Simulation summary

monoclinic C6H6INO [P2_1]
functional: r2SCAN+D3(BJ)
directionally averaged hole effective mass (harmonic mean): 1.744 m_0
G_VRH: 5.74 GPa
E_Hill: 14.90 GPa
VRH Poisson's ratio: 0.298

PtTiGeSi [P4mm]
functional: r2SCAN+rVV10
heat of formation: -0.45 eV per atom

monoclinic Sc6S2Se2Te5 [C2/m], at 0.5 GPa
functional: HSE06+D3
remark: doubtful: the result may have an error that comes from the set-up or the analysis
largest Sc–ligand distance in the first coordination shell: 2.975 Å

orthorhombic Co4AgCu [Amm2]
functional: DFT (PBEsol)
electronic density of states near the Fermi level (within about 0.2 eV): 0.993 states/eV per atom
spin polarization ratio near the Fermi energy: -68.42 %
G_VRH: 64.46 GPa
E_Hill: 173.7 GPa
maximum spin magnetic moment on a single atom: 1.724 μ_B
VRH Poisson's ratio: 0.347

tetragonal ordered IrNiCuAl0.5Ga2.5 [I4mm], at 16 GPa
functional: r2SCAN meta-GGA
change in cell volume: -7.288 %

trigonal Sr2NiF6 [P-3m1]
functional: HSE06 hybrid DFT
heat of formation: -3.47 eV per atom

monoclinic BaSrNH [Cm], under biaxial strain of +2% in the (010) plane
functional: r2SCAN meta-GGA
a-axis length: 6.779 Å
lattice constant b: 11.32 Å
unit cell dimension c: 6.856 Å
calculated density: 4.546 g cm⁻³
average nearest-neighbour interatomic distance: 2.662 Å
distance from nitrogen to the closest atom in its first coordination shell: 2.575 Å

orthorhombic ZrV2C [Cmcm]
functional: r2SCAN meta-GGA
reflectance at 589 nm: 49.59 %
refractive index n (λ = 589 nm): 3.874
imaginary part of the refractive index at 589 nm: 2.643
refractive index n (λ = 193 nm): 1.803
imaginary part of the refractive index at 193 nm: 2.746

SrBi2TiO6 [R3], at 12 GPa
functional: SG4
calculated min. direct gap: 2.824 eV

monoclinic Cu4PtNi [Pm]
functional: r2SCAN meta-GGA
electronic density of states near the Fermi level (within about 0.4 eV): 0.535 states/eV per atom

trigonal HfPt2S2Se4 [P3m1]
functional: r2SCAN+D3(BJ)
mean atomic volume: 21.8 Å3/atom

cubic Hf4GaSe8 [F-43m]
functional: AM05
electronic density of states near the Fermi level (within about 0.4 eV): 0.448 states/eV per atom

tetragonal ZrNi4S4 [I-42m]
functional: DFT (PBEsol)
bulk modulus: 116 GPa

hexagonal MgTe [P6_3/mmc], at 4 GPa
functional: HSE06 hybrid DFT
strong-absorption onset (α = 10 μm⁻¹): 4.020 eV
reflectance at 589 nm: 19.05 %
refractive index n (λ = 589 nm): 2.549
imaginary part of the refractive index at 589 nm: 0.001
refractive index n (λ = 193 nm): 2.269
imaginary part of the refractive index at 193 nm: 2.518

C13H10N4Te5 [C2], -0.75% biaxial strain in the (010) plane
functional: PET-OMAD-S+D3(BJ) (machine-learned potential)
remark: doubtful: it relaxed to a cell whose proportions differ from the given one's by over 8%
mean atomic volume: 13.5 Å3/atom

tetragonal Co2Ag2Cu [I4mm]
functional: HSE03
calculated electronic band gap: 0.00 eV